Computed values

| Formula | Symmetry | System | Method | Result | measured |
|---|---|---|---|---|---|
| rhombohedral Li₂Y₆N₇ | #166 | - | GGA-PBEsol | electrical resistivity at 300 K 85.0 μΩ cm | - |
| ZrP2O6S | I-42d | - | r2SCAN+rVV10 | shear modulus 47 GPa; Young's modulus E 118 GPa | - |
| cubic CaPb₃Te₄ | #221 | - | HSE | calculated direct band gap 1.21 eV | - |
| orthorhombic IrTaO₄ | #18 | - | r2SCANh | net magnetization 0.00 μB per atom | - |
| KGdS2 | R-3m | (10-14) surface | r²SCAN | E_vac − E_VBM 4.97 eV | - |
| orthorhombic Sr₃As₄ | #43 | - | r2SCAN+rVV10 | calculated VBM–CBM gap 0.83 eV | - |
| trigonal Cs₅TlSc₂(BO₃)₄ | #164 | - | r²SCAN | net magnetization 0.00 μB per atom | - |
| cubic IrPSe | #198 | - | r2SCAN+rVV10 | shear modulus 127 GPa; Young's modulus E 312 GPa | - |
| orthorhombic BeAlTiO₄ | #62 | - | harmonic phonons (r2SCAN+U, with PBEsol+U's Born charges) | minimum Γ-point optical phonon frequency using r2SCAN with a Hubbard U correction (imaginary modes negative) -815 1/cm; r2SCAN+U maximum zone-center phonon frequency without the nonanalytic correction 929 1/cm; lowest vibrational frequency among modes that double the unit cell (r2SCAN with Hubbard U, negative for an unstable mode) -695 1/cm; frequency of the most unstable phonon mode from r²SCAN+U (negative, or 0 if all modes are stable) -815 1/cm; maximum phonon frequency (r2SCAN+U) 1022 1/cm | - |
| monoclinic BiNbO₄ | #15 | - | HSE | calculated VBM–CBM gap 3.72 eV | BiNbO4 (phase not stated): band gap = 3.5 eV |
| monoclinic Cs₂BaW₂O₈ | #15 | - | r²SCAN | calculated VBM–CBM gap 5.63 eV | - |
| tetragonal Bi₄Ta₆Nb₁₂O₁₃ | #123 | - | GGA-PBEsol | shear modulus 82 GPa; Young's modulus E 211 GPa | - |
| BiAsO3 | Pc | - | r2SCAN+D4 | net magnetization 0.00 μB per atom | - |
| cubic Y₃AlB | #221 | - | r²SCAN | calculated VBM–CBM gap 0.00 eV | - |
| CuBe2 | Fd-3m | spin-orbit: if heavy | phonons alone in r2SCAN, at 300 K | ρph(300 K) 4.78 μΩ cm; r2SCAN electron mean free path at 300 K, including any spin-orbit correction 30.6 nm | - |
| SiS2 | P21/c | - | r2SCAN+rVV10 | mass per unit volume 2.23 g/cm3; decomposition energy (negative if stable) -460 meV/atom; cohesion energy 4.41 eV/atom | SiS2 (Ibam): cohesive energy = 4.21 eV per atom (heats of formation); SiS2 (orthorhombic, Ibam): density = 2.04 g/cm³ |
| tetragonal Li₂InGaTe₄ | #82 | - | r2SCAN+rVV10 | formation enthalpy -0.73 eV/atom | - |
| orthorhombic Ba₂Pt₂Au | #71 | - | r2SCAN with the coupling to phonons | electronic heat capacity coefficient γel (r2SCAN functional) 5.07 mJ/(mol K²) | - |
| hexagonal ScAlO₃ | #187 | - | r²SCAN | net magnetization 0.00 μB per atom | - |
| monoclinic As₂Te₂Se | #14 | temperature: 600, bands: hse06, carriers: electrons, doping: 19 | strained cells' stresses (r2SCAN+rVV10) | P-wave modulus M as provided to AMSET 39 GPa | - |
| orthorhombic Ba₈Sr₂Mg₂Ga₂OsTa₂W₃O₃₀ | #71 | - | r2SCAN+U | formation enthalpy -2.90 eV/atom | - |
| monoclinic Cs₆SBr | #12 | - | r²SCAN | unscreened plasma frequency ωp from the r²SCAN functional 1.92 eV; ρ(300 K) for 8 nm × 8 nm wire from r2SCAN 69.5 μΩ cm; phonon-limited resistivity at 77 K from the Ziman formula (r2SCAN) 9.60 μΩ cm; r2SCAN Drude scattering time τ at 300 K 33.0 fs; r2SCAN phonon-limited TCR at 300 K 0.337 % per K; maximum-to-minimum directional resistivity ratio 2.80 | - |
| Ge2SeS | R3m | (10-17) surface | r2SCAN+rVV10 | surface energy γ 0.36 J/m^2 | - |
| trigonal Hf₃C₂N | #164 | - | Ziman's formula (on r2SCAN's electron-phonon coupling, with PBEsol's spin-orbit correction) | relative increase in electron-phonon resistivity with temperature at 300 K in r²SCAN (spin-orbit correction included, if any) 0.469 % per K | - |
| monoclinic KTa₂RuSe₃ | #11 | - | r²SCAN | current spin polarization P (majority minus minority) 0.00 %; smallest principal plasma frequency 0.28 eV; highest plasma energy ħω_p calculated with r2SCAN 2.93 eV; ρλ product 69.3 10⁻¹⁶ Ω m²; resistivity × electron MFP, best axis 24.4 10⁻¹⁶ Ω m²; root-mean-square band velocity at EF 3.45 10⁵ m/s | - |
| orthorhombic Rh₃IrW₂O₁₂ | #35 | - | r2SCAN+U | bulk modulus B0 262 GPa | - |
| tetragonal Fe₂Al | #139 | - | r²SCAN | net magnetization 1.63 μB per atom | - |
| orthorhombic Ag₂GeO₃ | #19 | - | r²SCAN | volume per atom 14.3 Å³/atom | - |
| trigonal PbAs₂O₆ | #162 | temperature: 300 | Boltzmann equation in the hybrid HSE06 | mean phonon thermal conductivity at 300 K from Boltzmann transport with the HSE06 hybrid functional 8.36 W/m-K; mean relative phonon linewidth at 300 K (HSE06) 1.3 %; off-diagonal share of the lattice thermal conductivity at 300 K in an HSE06 BTE calculation 2.82 % | - |
| (101) monoclinic Y₂Zr₂N₃ surface | #12 | - | r²SCAN | surface energy γ 1.54 J/m^2 | - |
| orthorhombic Be₂GeO₄ | #62 | temperature: 300 | Boltzmann equation in r2SCAN | r2SCAN direction-averaged lattice thermal conductivity κL at 300 K 43.6 W/m-K; lowest directional κL at 300 K (r2SCAN, phonon BTE) 35.04 W/m-K; κL,max/κL,min at 300 K (r2SCAN, BTE) 1.59; mean fractional phonon linewidth at T = 300 K from r²SCAN Boltzmann transport calculations 0.44 %; relative coherence contribution to the lattice thermal conductivity at 300 K (BTE, r2SCAN) 0.74 % | - |
| monoclinic Zn₁₆SnP₁₂ | #15 | temperature: 300 | Boltzmann equation in r2SCAN | r2SCAN direction-averaged lattice thermal conductivity κL at 300 K 0.90 W/m-K; lowest directional κL at 300 K (r2SCAN, phonon BTE) 0.68 W/m-K; κL,max/κL,min at 300 K (r2SCAN, BTE) 1.56; mean fractional phonon linewidth at T = 300 K from r²SCAN Boltzmann transport calculations 4.58 %; relative coherence contribution to the lattice thermal conductivity at 300 K (BTE, r2SCAN) 48.29 % | - |